According to PET-OMat-S (machine-learned potential), the Cd4 Hg1 S4 Te1(010) surface in Imm2, #44 (film thickness 8.5 Å) has a surface formation energy of 0.25 J/m^2.
According to PET-OMAD-S (machine-learned potential), the Al1 As5 Ga2 In2(100) surface in I-4m2, #119 (film thickness 8.2 Å) has a surface formation energy of 0.60 J/m^2.
At the r²SCAN level, the Fe2 Ni2 Pd1 Pt1(110) surface in P4/mmm, #123 (film thickness 5.6 Å) shows a surface formation energy of 2.06 J/m^2.
At the WC level, the Mo1 Nb2 V1(110) surface in F-43m, #216 (film thickness 4.5 Å) (remark: doubtful: it includes the strain energy of another functional's geometry) shows a surface formation energy of 2.63 J/m^2.
At the r²SCAN level, the Te4 W3(10-11) surface in R-3, #148 (film thickness 14.1 Å) shows a surface formation energy of 0.29 J/m^2.
According to r²SCAN, the (100) surface of LaPd5Ag2 in I4/mmm (4.2 Å film) has a surface formation energy of 1.29 J/m^2.
According to mBEEF, the Al1 Mg1 Ni2(110) surface in Fm-3m, #225 (film thickness 8.3 Å) (remark: doubtful: it includes the strain energy of another functional's geometry) has a surface formation energy of 1.52 J/m^2.
According to DFT-LDA, the As6 Ca3 Hf1 Sc2(010) surface in C2/m, #12 (film thickness 17.7 Å) (remark: doubtful: it includes the strain energy of another functional's geometry) has a surface formation energy of 1.08 J/m^2.
According to HSE, the (001) surface of ZrTi2Nb6 in C2/m (14.0 Å film) (remark: doubtful: it includes the strain energy of another functional's geometry) has a surface formation energy of 2.22 J/m^2.
At the r²SCAN level, the Cu1 Ga1 La1 Ni1(11-20) surface in R3m, #160 (film thickness 4.2 Å) shows a surface formation energy of 1.30 J/m^2.
At the SevenNet-l3i5 (machine-learned potential) level, the Cr4 V3(11-20) surface in R3m, #160 (film thickness 10.1 Å) shows a surface formation energy of 3.09 J/m^2.
At the MACE-MPA-0 (machine-learned potential) level, the (110) surface of HfV2WN2 in P4mm (8.7 Å film) shows a surface formation energy of 1.77 J/m^2.
At the r²SCAN level, the Ca1 Ga4(100) surface in I4/mmm, #139 (film thickness 8.6 Å) shows a surface formation energy of 0.74 J/m^2.
At the HSE level, the (010) surface of Mg2Cd3Se2Te3 in Imm2 (4.5 Å film) shows a surface formation energy of 0.26 J/m^2.
At the PET-MAD-S 1.6 (machine-learned potential) level, the H1 Li1 Pd1(110) surface in P4/mmm, #123 (film thickness 21.4 Å) shows a surface formation energy of 0.94 J/m^2.
According to vdW-DF, the (100) surface of LaScTiIr2 in I-4m2 (4.3 Å film) (remark: doubtful: it includes the strain energy of another functional's geometry) has a surface formation energy of 1.46 J/m^2.
According to MACE-MPA-0 (machine-learned potential), the Hg2 Mg1 Se5 Zn2(100) surface in I-4m2, #119 (film thickness 8.3 Å) has a surface formation energy of 0.24 J/m^2.
According to r2SCAN+rVV10, the Cl1 Cs1 O3(11-20) surface in R3m, #160 (film thickness 9.5 Å) (remark: doubtful: it includes the strain energy of another functional's geometry) has a surface formation energy of 0.27 J/m^2.
According to DFT-LDA, the (11-20) surface of GaAl3P2As2 in P3m1 (3.9 Å film) (remark: doubtful: it includes the strain energy of another functional's geometry) has a surface formation energy of 0.76 J/m^2.
At the HSE level, the K1 Sb1 Sr1(11-20) surface in P63/mmc, #194 (film thickness 11.5 Å) (remark: doubtful: it includes the strain energy of another functional's geometry) shows a surface formation energy of 0.47 J/m^2.
At the r²SCAN level, the (100) surface of Sc4FeRh3 in I4/mmm (11.2 Å film) (remark: doubtful: the cell isn't fully relaxed) shows a surface formation energy of 1.71 J/m^2.
At the EAM (force field) level, the (110) surface of ZrCo2Al in Fm-3m (10.6 Å film) shows a surface formation energy of 1.70 J/m^2.
At the HSE level, the (100) surface of LaCoNiP2 in I-4m2 (7.6 Å film) (remark: doubtful: it includes the strain energy of another functional's geometry) shows a surface formation energy of 1.40 J/m^2.
According to rev-vdW-DF2, the (110) surface of KSrRhH6 in F-43m (8.1 Å film) (remark: doubtful: it includes the strain energy of another functional's geometry) has a surface formation energy of 0.52 J/m^2.